DFT results

formula	symmetry	theory	cell volume per atom [Å3/atom]
Si1 Ti1 Zr1	P4/nmm, #129	HISS	17.4
Bi2 Mg2 Zn1	P3m1, #156	r2SCAN	26.5